Simulation summary

Calculations on monoclinic Ge₅Si₃ in Cm, No. 8 ((010)-plane biaxial strain: -1%) with Tersoff (force field) yield a lowest zone-center optical phonon frequency (negative if imaginary) of 119.7 1/cm. Calculations on hexagonal AuPt₅ in P-62m, No. 189 (at the lattice parameters of Pt₅Cu) with PBEsol yield an intrinsic resistivity at 300 K of 18 uOhm cm.